crystal & space group & system & theory & result \\
\hline
PtPdGeSi & Pmn21 & (100) surface, 8.9 Å film & PW91 & density of states within about 0.2 eV of the Fermi level 0.423 states/eV per atom \\
CdBr2 & - & neutral Cd vacancy in a sheet, 36-atom cell & PBEsol & electron affinity 7.3 eV \\